Computed values

Task: estimate the DD-r²SCANH with spin-orbit coupling result for SrCaAl2Si2N6 (space group No. 1).
Answer: difference between the lowest direct and fundamental band gaps (E_dir − Eg) in DD-r2SCANH 0.00 eV

Q: What does DD-r²SCANH with spin-orbit coupling give for Li2InAlTe4 (space group No. 82)?
A: The difference between the lowest direct and fundamental band gaps (E_dir − Eg) in DD-r2SCANH is 0.15 eV.

Q: What does DD-r²SCANH with spin-orbit coupling give for Cd2Ge2AsP3 (space group No. 5)?
A: The difference between the lowest direct and fundamental band gaps (E_dir − Eg) in DD-r2SCANH is 0.00 eV.

Q: What does DD-r²SCANH with spin-orbit coupling give for InNb3O9 (space group No. 9)?
A: The difference between the lowest direct and fundamental band gaps (E_dir − Eg) in DD-r2SCANH is 0.00 eV.

Q: What does DD-r²SCANH with spin-orbit coupling give for MgCdZn2S4 (space group No. 121)?
A: The difference between the lowest direct and fundamental band gaps (E_dir − Eg) in DD-r2SCANH is 0.00 eV.

Task: estimate the DD-r²SCANH result for Sc3AlO6 (space group Cmc21).
Answer: difference between the lowest direct and fundamental band gaps (E_dir − Eg) in DD-r2SCANH 0.02 eV

Q: What does DD-r²SCANH with spin-orbit coupling give for AgCdGaTe3 (space group No. 122)?
A: The difference between the lowest direct and fundamental band gaps (E_dir − Eg) in DD-r2SCANH is 0.00 eV.

Task: estimate the DD-r²SCANH with spin-orbit coupling result for Ta2O5 (space group No. 59).
Answer: difference between the lowest direct and fundamental band gaps (E_dir − Eg) in DD-r2SCANH 0.63 eV

Task: estimate the DD-r²SCANH result for NaCa3Si2N5 (space group No. 15).
Answer: difference between the lowest direct and fundamental band gaps (E_dir − Eg) in DD-r2SCANH 0.00 eV

Task: estimate the DD-r²SCANH with spin-orbit coupling result for YTa3O9 (space group No. 11).
Answer: difference between the lowest direct and fundamental band gaps (E_dir − Eg) in DD-r2SCANH 0.17 eV

Q: What does DD-r²SCANH with spin-orbit coupling give for Na2SrCl4 (space group Cmcm)?
A: The difference between the lowest direct and fundamental band gaps (E_dir − Eg) in DD-r2SCANH is 0.00 eV.

Q: What does DD-r²SCANH with spin-orbit coupling give for CsAgO (space group No. 139)?
A: The difference between the lowest direct and fundamental band gaps (E_dir − Eg) in DD-r2SCANH is 0.00 eV.